Q: What does r²SCAN+SOC give for a substitutional palladium dopant (Pd_Mo) in cubic molybdenum [#229] (1 in 32) (remark: doubtful)?
A: The substitution energy E_sub is 0.94 eV.

Q: What does mTASK give for Te substituting for S in RuPS [P21/c] (1 in 12)?
A: The computed maximum gap around the Fermi energy is 0.740 eV and the computed energy of the lowest unoccupied state relative to the highest occupied state is 0.740 eV.

Task: estimate the LDA result for a sheet of TaWReS6 [Cm] (1 layer).
Answer: CBM depth below vacuum 4.67 eV

Task: estimate the r²SCAN result for orthorhombic Al₃In₂As₃Sb₂ [#44].
Answer: a 4.262 Å, b-axis lattice constant 4.263 Å and c 30.25 Å

Q: What does HSE06 give for a chromium substitutional on titanium (Cr_Ti) (3-fold site) in ε-titanium monoxide (1 in 18)?
A: The DOS within ~0.4 eV of E_F is 0.096 states/eV per atom, the spin polarization near E_F is 20.01 % and the total magnetic moment per cell is 2.108 Bohr magnetons.

Task: estimate the r²SCAN result for the orthorhombic AlGa₂N₂P (100) surface [#44] (10.2 Å film).
Answer: CBM depth below vacuum 3.58 eV

Task: estimate the BEEF-vdW result for orthorhombic Mo₇TaNb [#42].
Answer: volume 16.3 Å³ per atom

Task: estimate the r²SCAN result for a chromium substitutional on platinum (Cr_Pt) in triclinic PtCuF₆ [#2] (1 in 6).
Answer: substitution energy E_sub -5.89 eV

Q: What does HISS give for a (001) film of HfCrP (about 8 Å thick, with Zr for the outermost Hf)?
A: The computed energy gap is 0.00 eV.

Q: What does r²SCAN+D3(BJ)-ATM give for the orthorhombic AgScSrSeTe₂ (010) surface [#63] (14.1 Å film)?
A: The ionization potential is 3.22 eV.

Task: estimate the PET-OMAD-S (machine-learned potential) result for Y2Nb3C4 [C2/m].
Answer: volume 13.8 Å³ per atom

Q: What does GGA-PBEsol give for a neutral titanium-site vacancy (V_Ti) in tetragonal Al₂AuTi [#123] (32-atom cell)?
A: The DOS within ~0.4 eV of E_F is 0.499 states/eV per atom.

Q: What does LDA give for monoclinic Bi₂Sb₂S₂Te₃Se [#8] (remark: doubtful: it includes the strain energy of another functional's geometry)?
A: The enthalpy of formation is -0.21 eV/atom.

Q: What does r²SCAN give for the monoclinic CdMg₂Te₃ (010) surface [#9] (13.7 Å film)?
A: The computed E_g (direct) is 2.563 eV.

Task: estimate the HSE06 result for orthorhombic perovskite zinc metagermanate.
Answer: a 5.071 Å, b-axis lattice constant 7.306 Å, c 4.990 Å, crystal density 6.682 g/cm3, average nearest-neighbor distance 1.912 Å and shortest interatomic contact 1.870 Å

Q: What does r²SCAN give for the (100) surface of CuNb2O6 [P-1] (7.3 Å film) (remark: not the ground state)?
A: The ionization potential is 6.35 eV.